Calculated properties

Zr₂VRh (space group No. 123) was studied in PET-OMat-S (machine-learned potential), where its ΔHf equals -0.35 eV/atom. KMg₄As₃ (space group No. 166) was studied in PBEsol+D3, where its lowest optical-branch frequency at the BZ center (negative for an imaginary mode) equals 73.30 cm-1. MoP2 (space group Cmc21) (-2% biaxial strain in the (100) plane) was studied in PET-MAD-S 1.6 (machine-learned potential), where its lowest optical-branch frequency at the BZ center (negative for an imaginary mode) equals 203.7 cm-1. Within r2SCAN+D3(BJ)-ATM, CsAcSeS (space group No. 10) (remark: doubtful) is found to have an orientationally averaged effective hole mass (harmonic average) of 0.708 m₀. K2TeBr4 (space group I4/mmm) was studied in LDA, where its volume per atom equals 31.9 Å³/atom. Within LDA, Ta₃In (space group No. 123) is found to have a volume per atom of 17.9 Å³/atom. InSc₂Zr (space group No. 123) was studied in SOGGA, where its density of states within about 0.2 eV of the Fermi energy equals 0.950 states/eV per atom and its ⟨vF⟩ equals 2.837 10⁵ m/s. PrAuSn (space group P63mc) was studied in r2SCAN (remark: doubtful: the run may have ended in a false, metastable or unconverged electronic or spin state), where its net magnetization equals 0.75 μB per atom. yttrium oxyorthogermanate (space group No. 36) (+2% biaxial (001) strain at constant perpendicular cell length) was studied in SCAN0, where its calculated electronic band gap equals 4.84 eV. Within HSE06, epsilon-dititanium nitride ((110) biaxial strain, ε = -1%) (remark: without LO-TO splitting) is found to have a highest-frequency Γ mode without LO–TO splitting of 685 cm-1. Zr₂In (space group No. 194) was studied in PBEsol, where its resistivity ρ at 300 K equals 57.7 μΩ-cm. Ga₃NO₃ (space group No. 166) was studied in PBEsol, where its volume per atom equals 10.3 Å³/atom.